| Formula | Space group | Case | Functional | Remark | Result |
|---|---|---|---|---|---|
| tetragonal AgCuNiIn | P4/mmm, #123 | 1 + 1 superlattice | MACE-MPA-0 (machine-learned potential) | - | shear modulus (VRH average) 28.57 GPa; Hill Young's modulus EH 78.64 GPa; C11 161.8 GPa; C12 56.36 GPa; C13 103.1 GPa; C33 108.1 GPa |
| GeSb2S4 | - | sheet, two layers, turned 180°, S over S | HSE06 hybrid DFT | - | calculated band gap 0.00 eV |
| LaPt2GeSi | P4/nmm | - | MS2 | - | calculated band gap 0.00 eV |
| ordered InSe0.5S0.5 | - | 2D sheet, two layers, parallel, S over a hollow | BLYP+D3(BJ) | doubtful | ionization potential 5.38 eV |
| tetragonal Sn2Pb2Se2TeS | P4/mmm, #123 | 2 + 2 superlattice | DFT (PBEsol) | doubtful: it includes the strain energy of another functional's geometry | ΔEf -0.40 eV atom⁻¹ |
| indium(II) telluride (InTe) | - | 2D sheet | r2SCAN+D4 | - | ΔEf -0.41 eV atom⁻¹ |
| monoclinic GeSiAs2O | Cc, #9 | - | DFT (PBEsol) | - | electron effective mass m* 0.35 m₀ |
| monoclinic Sn2Ge2TeSSe2 | Pm, #6 | 3 + 3 superlattice | MS2 | doubtful: it includes the strain energy of another functional's geometry | ΔEf -0.26 eV atom⁻¹ |
| InGaSeTe | - | sheet, two layers, turned 180°, Se over a hollow | PBE+D4 | doubtful | ionization potential 4.76 eV |
| SnSeTe | - | 2D sheet, two layers, turned 180°, Te over Se | DFT-LDA | - | mean density of states in a window of roughly ±0.2 eV centred on EF 0.405 states/eV per atom |
| orthorhombic MnFeCo2Pd2Ni2 | Pmmm, #47 | 1 + 1 superlattice | SevenNet-l3i5 (machine-learned potential) | - | ΔEf 0.03 eV atom⁻¹ |
| tetragonal Mg2ZnCdTe4 | P-4m2, #115 | 1 + 1 superlattice | DFT (PBEsol) | - | ΔEf -0.59 eV atom⁻¹ |
| indium sesquitelluride (In2Te3) | - | 2D sheet | PBE+D3(BJ) | - | workfunction 5.29 eV |
| tetragonal NaBiTe2 | I4_1/amd, #141 | - | r2SCAN meta-GGA | doubtful | harmonic mean of the directional hole effective masses 0.723 m₀ |
| monoclinic MgCdHg2Te4 | Pm, #6 | 1 + 1 superlattice | DFT (PBE) | - | ΔEf -0.43 eV atom⁻¹ |
| rhombohedral Nb4CNO2 | R-3m, #166 | 2 + 2 superlattice | MACE-MPA-0 (machine-learned potential) | doubtful: it relaxed to a cell whose proportions differ from the given one's by over 8% | average volume per atom 11.5 Å³ per atom |